| Crystal | Space group | System | Method | Remark | Result |
|---|---|---|---|---|---|
| hexagonal Hf2CSb | P63/mmc | neutral hafnium monovacancy, supercell of 32 atoms | DFT (r2SCAN) | - | avg. 1NN radial relaxation around the defect (+ outward, − inward) 0.123 Å; largest host-atom relaxation distance 0.123 Å |
| monoclinic VNbTa3 | C2/m | - | mBEEF | - | calculated E_gap 0.00 eV |
| Ca2ScAgTe4 | P2/m | - | GW (G0W0@r²SCAN) | - | calculated E_gap 1.36 eV |
| D0c AlPt3 | - | chromium-for-aluminum substitution, 1/8 substitution | r²SCAN+rVV10 | doubtful | total magnetic moment per cell 2.786 μB |
| tetragonal NiPtRhW | I-4m2 | (100) surface plane, 9.5-Å-thick slab | hybrid DFT (HSE06) | doubtful: it includes the strain energy of another functional's geometry | specific surface energy 2.99 J m⁻² |
| tetragonal Ru2Ti3 | P4/mmm | (101) surface plane, 9.0-Å-thick slab | SevenNet-l3i5 (machine-learned potential) | - | specific surface energy 2.08 J m⁻² |
| IrCo5Ni4 | P3m1 | - | DFT-PBEsol | - | unit-cell parameter a 2.519 Å; lattice parameter c 19.95 Å |
| stannite CdCu2SiTe4 | - | chromium-for-copper substitution, 1/8 substitution | DFT (r2SCAN) | - | calculated max. energy gap near EF 0.290 eV; calculated occupied-unoccupied gap 0.290 eV |
| orthorhombic NiCo6Ti5 | Immm | - | EAM (force field) | doubtful: it relaxed to a cell whose proportions differ from the given one's by over 8% | bulk modulus 142 GPa |
| monoclinic Al2In3N3As2 | Cm | neutral fluorine interstitial, 30 atoms per supercell, pure elements as reference | DFT (r2SCAN) | - | formation energy E_f -2.84 eV |
| HgZn2S3 | R3m | (11-20) surface, 3.9 Å film | DFT (r2SCAN) | - | ionization potential 6.24 eV |
| Ta8Pt | I4/mmm | - | DFT-PBEsol | - | density of states within about 0.4 eV of the Fermi energy 0.824 states/eV per atom |